Computed values

Calculations on In$_{3}$MgNi [#11] with r2SCAN meta-GGA yield a reflectance (450 nm) of 64 %, a reflectance (550 nm) of 65 %, a reflectance (633 nm) of 68 % and a reflectance (650 nm) of 69 %.